Computed values

At the G₀W₀@r2SCAN level, RaBa3SrO(O2)4 [P4/nmm] shows a calculated minimum direct gap minus fundamental gap from G0W0, excluding exciton binding of 0.00 eV.
According to G₀W₀@r2SCAN, modified spinel Mg2SiO4 has a calculated minimum direct gap minus fundamental gap from G0W0, excluding exciton binding of 0.02 eV.
According to G₀W₀@r2SCAN, Li12 Mo6 O23 Se1 [P1] has a calculated minimum direct gap minus fundamental gap from G0W0, excluding exciton binding of 0.04 eV.
According to G₀W₀@r2SCAN, Ag2 Cd1 S3 Si1 Te1 [Cm] has a calculated minimum direct gap minus fundamental gap from G0W0, excluding exciton binding of 0.19 eV.
At the G₀W₀@r2SCAN level, Bi1 O3 Rh1 [Cmcm] shows a calculated minimum direct gap minus fundamental gap from G0W0, excluding exciton binding of 0.34 eV.
According to G₀W₀@r2SCAN, In2 Li2 Mg5 O9 [C2/m] has a calculated minimum direct gap minus fundamental gap from G0W0, excluding exciton binding of 0.10 eV.
At the G₀W₀@r2SCAN level, C2H6ON2 [P21/c] shows a calculated minimum direct gap minus fundamental gap from G0W0, excluding exciton binding of 0.10 eV.
At the G₀W₀@r2SCAN level, La1 O3 Rh1 [Pnma] shows a calculated minimum direct gap minus fundamental gap from G0W0, excluding exciton binding of 0.00 eV.
At the G₀W₀@r2SCAN level, β-CaB4O7 shows a calculated minimum direct gap minus fundamental gap from G0W0, excluding exciton binding of 0.38 eV.
At the G₀W₀@r2SCAN level, Cs2 Ge1 Se2 Te1 [C2/m] shows a calculated minimum direct gap minus fundamental gap from G0W0, excluding exciton binding of 0.07 eV.
According to G₀W₀@r2SCAN, H4Si2C2OF2 [Imm2] has a calculated minimum direct gap minus fundamental gap from G0W0, excluding exciton binding of 0.00 eV.